DFT results

When Ga$_4$AlBAs$_6$ (P3m1, trigonal) ((11-20) plane strained biaxially by +1%) is calculated with r²SCAN, the mean atomic volume is 21.6 Å³ per atom.

We ran HSE on UFe4Si4 (I4/m) (+1.2% biaxial strain in the (001) plane) (remark: not the ground state) and found that its net magnetization is 0.23 μB/atom.

When Cu$_5$Sn (Cmmm, orthorhombic) is calculated with GAM, the average DOS within approximately ±0.2 eV of the Fermi level is 0.279 states/eV per atom.

We ran LDA on CdPd2Zn (Fm-3m) (remark: without LO-TO splitting) and found that its highest Γ-point phonon frequency is 203 1/cm.

When Pd$_4$NiCuSn$_2$ (Pmmm, orthorhombic) is calculated with MACE-MPA-0 (machine-learned potential), the E$_f$ is -0.37 eV/atom.

We ran LDA on MnIr$_2$Al (P4/mmm, tetragonal) and found that its E$_f$ is -0.47 eV/atom.

We ran HSE on La2OSeF2 (R-3m) (at 16 GPa) and found that its theoretical smallest direct gap is 4.343 eV.

When Ga$_3$B$_4$As$_4$Sb$_3$ (R3m, rhombohedral) is calculated with r²SCAN, the E$_f$ is 0.19 eV/atom.

We ran r²SCAN on Sr$_4$BaO$_5$ (I4/m, tetragonal) and found that its elastic tensor component C$_{33}$ is 168.7 GPa, its elastic tensor component C$_{44}$ is 49.41 GPa, its Hill-averaged Poisson ratio is 0.249, its isotropic aggregate V$_P$ is 5.540 km s⁻¹, its transverse wave speed c$_T$ in a polycrystalline solid is 3.203 km s⁻¹ and its Debye temperature derived from elastic moduli is 403.4 K.

We ran mBEEF on HfPd6Al (Cmmm) (P4/mmm order) and found that its average DOS within approximately ±0.4 eV of the Fermi level is 0.463 states/eV per atom.

We ran GGA-PBEsol on Ba3CaRh2O8 (P-3m1) and found that its E$_f$ is -1.83 eV/atom.

We ran optB86b-vdW on Zr$_6$CrSb$_2$ (P-62m, hexagonal) and found that its average DOS within approximately ±0.2 eV of the Fermi level is 0.936 states/eV per atom.

We ran r²SCAN on Mg$_2$ZnBN$_3$ (P6$_3$/mmc, hexagonal) ((0001) plane strained biaxially by -0.75%) and found that its hole effective mass (harmonic mean over directions) is 0.473 m_e, its strain energy is 1.264 meV/atom and its average in-plane normal stress (+ tensile, − compressive) is -2.068 GPa.

When NaCuI6 (P-1) is calculated with HSE, the mean atomic volume is 45.0 Å³ per atom.

When Ba$_3$Y$_2$MoO$_9$ (P-3m1, trigonal) is calculated with LDA, the theoretical bandgap energy is 1.92 eV.

We ran GGA-PBEsol on FeIn$_2$SnO$_6$ (R-3, rhombohedral) (AFM, alternating (10-11) planes) and found that its theoretical density is 6.718 g/cm^3 and its average nearest-neighbor distance ⟨d$_{NN}$⟩ is 2.093 Å.

When HfWO$_5$ (C2/m, monoclinic) (Cm ordered phase, 71% dissimilar pairs) is calculated with GGA-PBEsol, the E$_f$ is -2.74 eV/atom.

We ran r²SCAN on Rh2Al3In3 (Pmc21) (at 2 GPa) and found that its theoretical bandgap energy is 0.00 eV.

When ScZrN (P-6m2, hexagonal) is calculated with GGA-PBEsol, the mean atomic volume is 15.5 Å³ per atom.

We ran PET-OMat-S (machine-learned potential) on In$_2$SnGeTe$_4$ (P2/m, monoclinic) and found that its mean atomic volume is 30.5 Å³ per atom.

When SnCdSSe (P2/m, monoclinic) is calculated with r²SCAN, the E$_f$ is -0.51 eV/atom.

We ran r²SCAN on TaTiCo$_6$ (I4mm, tetragonal) (remark: doubtful) and found that its net magnetization is 0.72 μB/atom.

We ran TASK on N$_3$Cl (Cmc2$_1$, orthorhombic) (under 2 GPa) and found that its CBM effective mass is 1.65 m_e.

We ran r²SCAN on Ti$_3$AuIn$_2$ (P4/mmm, tetragonal) and found that its mean atomic volume is 18.2 Å³ per atom.